Simulation summary

KBaAs in F-43m
functional: DFT (LDA)
Poisson's ratio (Hill average): 0.308
longitudinal speed of sound in a polycrystal: 3.352 km/s
transverse speed of sound in a polycrystal: 1.766 km/s
elastic Debye temperature: 176.9 K

Cs2KMoF6 in Fm-3m
functional: DFT-PBEsol
Poisson's ratio (Hill average): 0.306
longitudinal speed of sound in a polycrystal: 3.672 km/s
transverse speed of sound in a polycrystal: 1.941 km/s
elastic Debye temperature: 241.4 K

Sr2AlNbO6 in Fm-3m
functional: BEEF-vdW
Poisson's ratio (Hill average): 0.237
longitudinal speed of sound in a polycrystal: 7.518 km/s
transverse speed of sound in a polycrystal: 4.412 km/s
elastic Debye temperature: 632.9 K

NbIrPb in F-43m
functional: DFT-PBEsol
Poisson's ratio (Hill average): 0.349
longitudinal speed of sound in a polycrystal: 4.346 km/s
transverse speed of sound in a polycrystal: 2.091 km/s
elastic Debye temperature: 256.4 K

KBiHf2O6 in R3
functional: DFT-PBEsol
remark: doubtful: two programs disagree under PBEsol
Poisson's ratio (Hill average): 0.245
longitudinal speed of sound in a polycrystal: 5.133 km/s

LuIn3 in Pm-3m
functional: DFT (LDA)
Poisson's ratio (Hill average): 0.296
longitudinal speed of sound in a polycrystal: 3.432 km/s
transverse speed of sound in a polycrystal: 1.849 km/s
elastic Debye temperature: 218.8 K
experiment: Debye temperature = 151 K (single crystal, Grüneisen-Bloch fit to resistivity)

ZrIr7 in Fm-3m
functional: DFT (r2SCAN)
Poisson's ratio (Hill average): 0.255
longitudinal speed of sound in a polycrystal: 5.425 km/s
transverse speed of sound in a polycrystal: 3.111 km/s
elastic Debye temperature: 418.4 K

Zr6CuSn in Pm-3
functional: DFT-PBEsol
Poisson's ratio (Hill average): 0.279
longitudinal speed of sound in a polycrystal: 5.041 km/s
transverse speed of sound in a polycrystal: 2.792 km/s
elastic Debye temperature: 338.6 K